{"compound": "B at the Σ19 (116) symmetric tilt grain boundary about [1-10] in bcc Mo", "system": "1 solute atom per 0.61 nm²", "method": "RPBE", "remark": "the same calculation in r2SCAN missed its lab check", "solute trapping energy at the most stable trap site relative to an interstitial site in bulk Mo, negative if trapped [eV]": -3.10}